Computed values

TaMoCN in P-3m1, neutral O interstitial, 32-atom cell / PBEsol / reflectance at 589 nm 55.89 % / refractive index at 589 nm 3.514 / extinction coefficient at 589 nm 3.389 / refractive index at 193 nm 2.265 / extinction coefficient at 193 nm 2.021
Ni₄Hg₃Ge in Fmmm / r2SCAN / reflectance at 589 nm 47.13 % / refractive index at 589 nm 2.488 / extinction coefficient at 589 nm 2.580 / refractive index at 193 nm 1.109 / extinction coefficient at 193 nm 2.231
Cu₂CdGeSe₃S in Cm / PBEsol / reflectance at 589 nm 26.45 % / refractive index at 589 nm 2.875 / extinction coefficient at 589 nm 0.787 / refractive index at 193 nm 2.060 / extinction coefficient at 193 nm 1.990
Mg4Zr4Pd3AuIn4 in P-43m / PBEsol / reflectance at 589 nm 46.81 % / refractive index at 589 nm 2.873 / extinction coefficient at 589 nm 2.570 / refractive index at 193 nm 1.231 / extinction coefficient at 193 nm 2.503
SrAu4In in F-43m / SCAN / reflectance at 589 nm 66.52 % / refractive index at 589 nm 2.013 / extinction coefficient at 589 nm 3.869 / refractive index at 193 nm 1.328 / extinction coefficient at 193 nm 1.525
Ta₂TiNb₃Pt₂ in C2 / MS2 / reflectance at 589 nm 66.49 % / refractive index at 589 nm 3.928 / extinction coefficient at 589 nm 4.754 / refractive index at 193 nm 1.664 / extinction coefficient at 193 nm 2.728
V₄AgAuS₈ in Cm / r2SCAN / reflectance at 589 nm 45.35 % / refractive index at 589 nm 3.299 / refractive index at 193 nm 1.518 / extinction coefficient at 193 nm 1.962
ZrW₂MoSe₈ in Pmm2 / rev-vdW-DF2 / reflectance at 589 nm 40.74 % / refractive index at 589 nm 4.316 / extinction coefficient at 589 nm 0.935 / refractive index at 193 nm 1.648 / extinction coefficient at 193 nm 2.223